Computed values

DD-PBE0 on HSE06 geometries predicts that the Va_O–Si_Y center in C-type yttrium oxide (charge +2, spin 1/2, on the Y site with 6 O at a mean 2.28 Å, about C1 symmetry, nucleus: Y with 5 O at 2.20 to 2.51 Å, 4.01 Å from the atom with the most spin) has a Voronoi spin population of the atom of 0.189 electrons.
DD-PBE0 on HSE06 geometries predicts that Pt on Si's site in 4H-SiC [P63mc] (4H polytype, charge -1, spin 3/2, on the hexagonal site of Si, about C3v symmetry, nucleus: Si with 4 C at 1.87 to 1.89 Å, 6.19 Å from the atom with the most spin, mean of 3 alike) has a Voronoi spin population of the atom of 0.004 electrons.
DD-PBE0 on HSE06 geometries predicts that the point defect Co_i in zinc-blende Si0.5Ge0.5 (an ordered alloy, charge 0, spin 3/2, about Td symmetry, nucleus: Si with 4 Ge at 2.40 Å, 7.21 Å from the atom with the most spin, mean of 4 alike) has a Voronoi spin population of the atom of 0.003 electrons.
PBEsol on HSE06 geometries gives the Ti_Hf–La_Hf center in ordered Hf0.5Zr0.5O2 [Pc] (polar orthorhombic phase, Hf and Zr in alternate (001) planes, charge 0, spin 1/2, about C1 symmetry, nucleus: Hf with 7 O at 2.09 to 2.19 Å, 2.13 Å from the atom with the most spin) (remark: a lower, rearranged state exists) a Voronoi spin population of the atom of -0.006 electrons.
DD-PBE0 on HSE06 geometries predicts that the Zn_Sn–N_O center in rutile tin dioxide (charge 0, spin 1/2, about C1 symmetry, nucleus: Sn with 5 O at 2.03 to 2.08 Å and 1 N at 2.17 Å, 2.17 Å from the atom with the most spin) has a Voronoi spin population of the atom of -0.003 electrons.
DD-PBE0 on HSE06 geometries gives the Ti_Hf–C_O center in ferroelectric orthorhombic hafnium oxide (charge -1, spin 1/2, on the O site with 3 Hf at a mean 2.10 Å, about C1 symmetry, nucleus: Ti with 1 C at 1.89 Å and 6 O at 2.07 to 2.38 Å, part of the defect, 1.89 Å from the atom with the most spin) (remark: this charge is never the stable one; the electron may be partly the host's own) a Voronoi spin population of the atom of 0.102 electrons.
PBEsol on HSE06 geometries gives Cl on O's site next to Hf on Zr's site in monoclinic ZrO2 [P21/c] (charge 0, spin 1/2, on the O site with 3 Zr at a mean 2.09 Å, about C1 symmetry, nucleus: Cl with 1 Hf at 2.42 Å, 2 Zr at 2.44 to 2.59 Å and 3 O at 2.65 to 2.70 Å, part of the defect, 2.44 Å from the atom with the most spin) a Voronoi spin population of the atom of 0.013 electrons.
r2SCAN on HSE06 geometries gives In on Ga's site next to Li on Ga's site in beta-Ga2O3 [C2/m] (charge -1, spin 1/2, on the Ga site with 4 O at a mean 1.84 Å and the Ga site with 6 O at a mean 2.00 Å, about C1 symmetry, nucleus: Ga with 6 O at 1.92 to 2.07 Å, 1.98 Å from the atom with the most spin) a Voronoi spin population of the atom of -0.007 electrons.
PBEsol on HSE06 geometries predicts that the Va_P–Mg_Ga center in 3C-gallium phosphide (charge -3, spin 1/2, about Cs symmetry, nucleus: P with 3 Ga at 2.33 to 2.34 Å and 1 Mg at 2.59 Å, 4.28 Å from the atom with the most spin, mean of 2 alike) has a Voronoi spin population of the atom of 0.010 electrons.
DD-PBE0 on HSE06 geometries gives the Se_Si–As_Si center in diamond cubic silicon [Fd-3m] (charge 0, spin 1/2, about C3v symmetry, nucleus: Si with 4 Si at 2.35 to 2.36 Å, 3.86 Å from the atom with the most spin, mean of 3 alike) (remark: probably depends on the cell's size) a Voronoi spin population of the atom of 0.010 electrons.
r2SCAN on HSE06 geometries predicts that the H_i–Hf_Al center in wurtzite aluminum nitride (charge -1, spin 1/2, about C1 symmetry, nucleus: Hf with 1 H at 1.86 Å and 4 N at 2.03 to 2.15 Å, part of the defect and with the most spin) has a Voronoi spin population of the atom of 0.303 electrons.
r2SCAN on HSE06 geometries gives the P_Si–Hf_Si center in beta-silicon nitride [P63/m] (charge 0, spin 1/2, about C1 symmetry, nucleus: Si with 4 N at 1.68 to 1.76 Å, 2.93 Å from the atom with the most spin) (remark: this charge is never the stable one) a Voronoi spin population of the atom of 0.070 electrons.